Simulation summary

According to v2-sregTM, substitutional Sb on the Se site (Sb_Se) (site 2 of 3) in PdNb2Se6 (#12) (1/30 substitution) has an average DOS within approximately ±0.4 eV of the Fermi level of 0.266 states/eV per atom.